Calculated properties

Ni in place of one Al atom 5.4 Å below the Al-terminated Al3Ti(110) surface by r²SCAN+rVV10 on rescaled rev-vdW-DF2 geometries (remark: the same calculation in rev-vdW-DF2 missed its lab check on pure metals) => substitution energy relative to bulk Al and ferromagnetic bulk Ni 0.62 eV
F interstitial in amorphous InGaZnO<sub>4</sub> (cooling rate 3 K/ps), at a site where it rests at charge -1 as a fluoride ion, with F bonded to Ga at 1.93 Å, Zn at 2.12 Å, Zn at 2.23 Å, Fermi level at the conduction band minimum, against ½F2 by HSE06 (relaxed in HSE06) (remark: a learned potential made the glass; not checked against measurements; one site in one model) => energy of formation for charge state -1 -2.85 eV
iridium interstitial in amorphous Ti<sub>37</sub>Al<sub>27</sub>C<sub>36</sub>, relaxed from the largest voids, mean over sites by r2SCAN meta-GGA (remark: not checked against measurements; a learned potential made the glass) => E<sub>sol</sub> (ref. bulk Ir) -1.55 eV
hydroxylated m-HfO<sub>2</sub>(001) (7.6 μ-OH per nm²), band of the O-H stretch of OH bonded to two Hf (4 modes per cell) at the reacting site before the step O-H* + HfCl4 → O-HfCl3* + HCl, 1.1 nm² cell by DFT (PBEsol) (remark: not checked against measurements; rough, from few k-points) => absolute IR intensity A per cell (E ∥ surface, both directions summed) 260 km/mol
aqueous [Ni(CHN4)(H2O)5]⁺, octahedral, triplet, ligand bound by 1 ring N; ligand, in any protonation state: tetrazolate by ωB97M-V/SMD//B3LYP-D4 with no outer waters => energy of the highest occupied molecular orbital -10.288 eV, LUMO energy (may be a diffuse state) 0.518 eV, solvation free energy (continuum model) -351.5 kJ/mol, electric dipole moment with respect to the center of mass 11.73 D
adsorbed Ag monomer on clean α-Al<sub>2</sub>O<sub>3</sub>(0001) by rev-vdW-DF2 (remark: the same calculation in r2SCAN+rVV10 missed its lab check on barriers) => minimum activation energy for surface diffusion by hopping 0.100 eV
yttrium–gadolinium co-doped tetragonal HfO<sub>2</sub> (P42/nmc), on 6.25% and 6.25% of cation sites respectively, with 3.12% of O sites vacant as compensation, stress-free, one quasi-random Hf28Y2Gd2O62 cell by r²SCAN+rVV10 (remark: the tetragonal cell is distorted, and is tetragonal only on average) => volume per cation site 33.48 Å³
clean Si(100)-p(2×2) with asymmetric dimers, etch step Br2(g) → 2 Br (each on 1 Si) (Br2 breaking its Br-Br bond), 1.18 nm² cell by rev-vdW-DF2//r²SCAN+rVV10 (remark: not checked against measurements) => product energy minus the sum of the isolated reactant energies -4.55 eV